DFT results

Within LDA on r²SCAN+rVV10 geometries, a free-standing (100) film of 6 cation layers cut from brookite (Pbca) TiO2 (indexed on a 9.2 × 5.4 × 5.1 Å cell, with 3 HF taken up on each face per 28 Å² cell) (remark: not checked against measurements; these methods wrongly put other TiO2 phases below rutile) is found to have a total energy referenced to the bulk P42/mnm rutile phase and isolated HF molecules (T = 0 K) of -436.3 meV per cation and an energy of the parent bulk crystal relative to bulk rutile (P42/mnm) of -31.7 meV per cation.